{"compound": "RuCo2Ni3Al6 intermetallic", "space_group": "I4mm", "system": "neutral vacancy on the Co sublattice (14-fold site), 24-atom supercell", "method": "DFT (r2SCAN)", "density of states N(E) averaged over approximately E_F ± 0.4 eV [states/eV per atom]": 0.307, "DOS spin polarization near E_F [%]": -0.66, "cell spin magnetic moment [μ_B]": 3.652, "maximum spin magnetic moment on a single atom [μ_B]": 1.192}
{"compound": "MgRuIrGe", "space_group": "F-43m", "system": "neutral Ir-on-Ru antisite, 32-atom cell", "method": "DFT (PBEsol)", "density of states N(E) averaged over approximately E_F ± 0.4 eV [states/eV per atom]": 0.390}
{"compound": "Rb2TcCl6", "space_group": "Fm-3m", "system": "Se substituting for Cl, 1 in 24", "method": "vdW-DF2", "density of states N(E) averaged over approximately E_F ± 0.4 eV [states/eV per atom]": 0.787}
{"compound": "Ba2CaAu intermetallic", "space_group": "P4/mmm", "system": "neutral vacancy on the Au sublattice, 32-atom supercell", "method": "HISS", "density of states N(E) averaged over approximately E_F ± 0.4 eV [states/eV per atom]": 0.899}
{"compound": "titanium aluminum germanide Ti8Al7Ge", "space_group": "Imma", "system": "distant dopant pair", "method": "hybrid DFT (HSE06)", "density of states N(E) averaged over approximately E_F ± 0.4 eV [states/eV per atom]": 0.532}
{"compound": "vanadium tin selenide VSnSe4", "system": "Se-site S (next to 2 Sn and 1 V) in a sheet, doped with 12.5% sulfur", "method": "mBEEF", "density of states N(E) averaged over approximately E_F ± 0.4 eV [states/eV per atom]": 0.338, "DOS spin polarization near E_F [%]": 60.28, "cell spin magnetic moment [μ_B]": 2.162, "maximum spin magnetic moment on a single atom [μ_B]": 1.553}
{"compound": "La4PtZn3 intermetallic", "space_group": "P4/mmm", "method": "r2SCAN+rVV10", "density of states N(E) averaged over approximately E_F ± 0.4 eV [states/eV per atom]": 0.825}
{"compound": "TaRh2", "space_group": "P63/mmc", "system": "neutral Rh vacancy (11-fold site), 36-atom cell", "method": "optPBE-vdW", "density of states N(E) averaged over approximately E_F ± 0.4 eV [states/eV per atom]": 0.708}
{"compound": "Y6Sb2As3Te", "space_group": "P-1", "system": "Sb-site W, 1-in-6 replacement", "method": "optB88-vdW", "density of states N(E) averaged over approximately E_F ± 0.4 eV [states/eV per atom]": 0.323}
{"compound": "lead osmium oxide PbOsO3", "space_group": "I4_1/amd", "method": "DFT (PBEsol)", "density of states N(E) averaged over approximately E_F ± 0.4 eV [states/eV per atom]": 0.553}
{"compound": "Ti2Ag intermetallic", "space_group": "I4/mmm", "system": "Ti-site Sb, 1-in-18 replacement", "method": "vdW-DF-cx", "density of states N(E) averaged over approximately E_F ± 0.4 eV [states/eV per atom]": 0.844}
{"compound": "Pt3NiCuAl3 intermetallic", "space_group": "R3", "system": "Ni-site Li, 1-in-4 replacement", "method": "vdW-DF3-opt1", "density of states N(E) averaged over approximately E_F ± 0.4 eV [states/eV per atom]": 0.409}
{"compound": "barium zinc silicide BaZnSi", "space_group": "P6_3/mmc", "system": "Si-site Ga, doped with 12.5% gallium", "method": "DFT (r2SCAN)", "density of states N(E) averaged over approximately E_F ± 0.4 eV [states/eV per atom]": 0.394}
{"compound": "scandium copper telluride Sc6CuTe2", "space_group": "P-62m", "system": "neutral vacancy on the Sc sublattice (11-fold site), 27-atom supercell", "method": "DFT (r2SCAN)", "density of states N(E) averaged over approximately E_F ± 0.4 eV [states/eV per atom]": 1.056}
{"compound": "W6Si3CN2", "space_group": "P2", "method": "r2SCAN-L", "density of states N(E) averaged over approximately E_F ± 0.4 eV [states/eV per atom]": 0.442, "ΔH_mix relative to W2SiN (Pmm2) and W2SiC (Pmm2) [meV/atom]": -7.290}
{"compound": "GeSbTe3", "space_group": "P2_1/m", "method": "hybrid DFT (HSE06)", "density of states N(E) averaged over approximately E_F ± 0.4 eV [states/eV per atom]": 0.414}